formula & symmetry & functional & width of hyperbolic range [eV] & mean interband ε2 from 800 to 2500 nm \\
\hline
RhAu5Zn8 & I-4 & r²SCAN & 0.00 & 59 \\
CuAuZn$_5$ & Imma & r²SCAN & 0.00 & 38 \\
Ca$_3$LaTl$_4$ & R-3m & r²SCAN & 0.00 & 26 \\
Ag2 Ge2 Nd1 & #139 & r²SCAN & 0.00 & 31 \\
Zr$_3$Ti$_3$GeSi$_2$ & P-62m & r²SCAN & 0.00 & 33 \\
NaPd$_3$Si$_2$ & Imm2 & r²SCAN & 0.00 & 26 \\
PdIn & C2/m & r²SCAN & 0.00 & 33 \\
Y8P4Se3S & R-3m & r²SCAN & 0.00 & 3.6 \\
La5YS6 & C2/m & r²SCAN & 0.00 & 4.5 \\
HfTiNb & C2/m & r²SCAN & 0.00 & 55 \\
Ba2Ag6ZnSn & R-3m & r²SCAN & 0.00 & 36 \\
La$_8$P$_3$OTe$_4$ & R-3m & r2SCAN+rVV10 & 0.00 & 13 \\
Y2PtAu & Pmc21 & r²SCAN & 0.00 & 38 \\
gadolinium (Gd) & Cmme & r²SCAN & 0.00 & 37 \\
SrNi$_5$Sb$_2$ & Immm & r²SCAN & 0.00 & 39 \\
Ba2RhCu3Sb4 & P-4m2 & r²SCAN & 0.00 & 31 \\
Ca$_3$Zn$_3$Si & C2/m & r²SCAN & 0.00 & 27 \\
CaRhZnSi$_2$ & I-4m2 & r²SCAN & 0.00 & 30 \\
Sr$_2$Au$_4$InGa$_3$ & P-4m2 & r²SCAN & 0.00 & 36 \\
Y$_3$Ag$_4$Zn$_4$ & Immm & r²SCAN & 0.00 & 38 \\
Ag$_2$In$_8$Ga$_3$ & Cmmm & r²SCAN & 0.00 & 89 \\
ordered Ba$_{0.5}$Sr$_{0.5}$Au$_5$ & Pmmm & r²SCAN & 0.00 & 17 \\
La$_2$Au$_3$GaGe$_4$ & P-4m2 & r²SCAN & 0.00 & 46 \\
Cu$_4$Zn$_8$In & I4/mmm & r²SCAN & 0.00 & 88 \\
Sr2NiZn6 & P-3m1 & r²SCAN & 0.00 & 47 \\
Ti$_6$Ni$_2$N & C2/m & r²SCAN & 0.00 & 44 \\
nickel arsenide (NiAs) & P-6m2 & r²SCAN & 0.00 & 51 \\
Zr2Ni2SnSb & I-42d & r²SCAN & 0.00 & 1.3 \\
BaPt2Bi2 & I4/mmm & r2SCAN+rVV10 & 0.00 & 36 \\
TiVMoMn & P4mm & r²SCAN & 0.00 & 48 \\
AgAuTe2 & P4/mmm & r²SCAN & 0.00 & 21 \\
CaLa$_4$Mg$_2$ & R-3m & r²SCAN & 0.00 & 43 \\